In₇Cr₉S₂₄ [Cm, no. 8] by r2SCAN meta-GGA -> elastic shear modulus 31.5 GPa, elastic modulus 82.0 GPa, Poisson's coefficient ν 0.30, density 4.09 g cm⁻³, bulk modulus 68.4 GPa, universal anisotropy index (5G_V/GR + KV/KR − 6) 0.61
MgNbOsGa [F-43m] by r2SCAN meta-GGA -> electron band mass 0.39 m₀
Tc₂As₃ [P1̄, no. 2] by r2SCAN meta-GGA -> bare Drude plasma energy 1.33 eV, smallest principal value of unscreened ħω_p 0.91 eV, lowest volume plasmon energy Ep 21.96 eV, solar absorptance at zero transmittance 52 %, luminous transmittance of a 10 nm thick film 25 %, width of the energy range where the principal components of Re ε differ in sign 0.00 eV
SrCoAuP [P4/nmm] by r2SCAN meta-GGA (remark: metallic, and in good metals electrons carry most of the heat) -> K/G 2.20, vl 4.06 km s⁻¹, shear wave velocity 2.16 km s⁻¹, mean sound speed 2.41 km s⁻¹, Debye temperature 266 K, minimum phonon thermal conductivity 0.64 W m⁻¹ K⁻¹
Sc6RhSe2 [P-62m] by r2SCAN meta-GGA -> average spin moment ms per Rh site including the moments it induces 0.06 μB
TlScSe₄ [P4/nbm, no. 125] by r²SCAN+rVV10 -> mean Bader atomic volume of thallium 30.8 Å^3, mean Bader atomic volume of scandium 10.9 Å^3, mean Bader atomic volume of selenium 26.7 Å^3
LaMgPt₄Al₂ [R3̄m, no. 166] by r2SCAN meta-GGA -> first-neighbor distance r(Mg–Pt) 2.57 Å, first-neighbor distance r(Pt–Al) 2.58 Å, first-neighbor distance r(La–Pt) 3.13 Å
GaVO₃ [P2₁/m, no. 11] by r²SCAN+U -> per-atom electron population of the occupied O(2p) states 5.0, normalized first moment of the occupied O 2p projected density of states about the VBM -4.05 eV
BaZr₂Se₄ [Cmcm, no. 63] by r²SCAN+rVV10 -> mean Bader atomic volume of barium 25.4 Å^3, mean Bader atomic volume of zirconium 14.9 Å^3, mean Bader atomic volume of selenium 30.7 Å^3
Hf6Co23 [Fm-3m] by r2SCAN meta-GGA -> elastic shear modulus 92.8 GPa, elastic modulus 238 GPa, Poisson's coefficient ν 0.28, density 10.8 g cm⁻³, bulk modulus 181 GPa, universal anisotropy index (5G_V/GR + KV/KR − 6) 0.22
LaHgTc₂O₈ [P3̄m1, no. 164] by HSE06 hybrid DFT -> highest Tc on-site moment magnitude within atom-centered spheres 0.21 μB
La₂Cu₁₅Ag₂ [R3̄m, no. 166] by r2SCAN meta-GGA -> interband ε2 at 3 eV 11, interband ε2 at 5 eV 5.3
La2CuAu [Amm2] by r2SCAN meta-GGA -> Fermi-level DOS including spin-orbit effects 0.64 per eV per atom
Tl₂Pb₂TeO₆ [C2/m, no. 12] by r²SCAN+SOC -> spin splitting of the valence band 0.00 meV, spin-splitting parameter α of the valence band 0.00 eV Å, conduction-band spin splitting 0.00 meV, conduction band spin splitting parameter αc 0.00 eV Å
K₂MnVCl₆ [P2₁/c, no. 14] by r²SCAN+U -> E_form -1.88 eV atom⁻¹
Ba₂NiAsN [P4/mmm, no. 123] by r2SCAN meta-GGA -> ratio of absorption cross-section to particle volume for a small sphere suspended in water at wavelengths of 400 to 700 nm 22 μm²/μm³, ratio of absorption cross-section to particle volume for a small sphere suspended in water at wavelengths of 700 to 1350 nm 3.4 μm²/μm³